Crystal, Symmetry, Theory, Volume per atom [Å³ per atom]
Li4CuZnO4, "Pmm2, no. 25", DFT-r2SCAN, 9.5